DFT results

Compound, Functional, Remark, Static dielectric constant
amorphous Hf19.7Si14.9O57.5N7.8, r²SCAN, a learned potential made the glass, 12.6
"amorphous germanium-tellurium-selenium-sulfur (14 at.% Ge, 14 at.% Te, 58 at.% Se and 14 at.% S)", r²SCAN, a learned potential made the glass, 10.3
amorphous (Hf0.55Zr0.36Si0.09)O2, r²SCAN, a learned potential made the glass, 19.4
In2O3-SnO2-ZnO-Al2O3 glass (molar ratio 31:36.6:22.5:9.9), r²SCAN, a learned potential made the glass, 14.5